Simulation summary

r2SCAN+rVV10 run on α-cristobalite SiO2(101) with 4.9 single silanols per nm², band of the bend of SH bonded to Hf (mixed with the bend of OH bonded to Hf and Si; one mode per cell) at the reacting site after the step O-Hf(OMe)3* + H2S → O-Hf(OMe)2(SH)* + MeOH (earlier: Hf(OMe)4 monomer binds at O-H and loses OMe as MeOH), 1.6 nm² cell (remark: the product may have lower forms; less sure, as it couples to atoms that were held) finished: share of the named motion in the band = 47 %
r2SCAN+rVV10 run on β-Si3N4(0001) functionalized with NH2 at 6.0/nm² and NH at 6.0/nm², band of the rock of NH2 bonded to Si (mixed with the antisymmetric Si-N stretch of NH bonded to two Si; 3 modes per cell) at the reacting site before the step N-H* + Hf(OMe)4 → N-Hf(OMe)3* + MeOH, lateral cell size 1.5 nm² (remark: less sure, as it couples to atoms that were held) finished: share of the named motion in the band = 68 %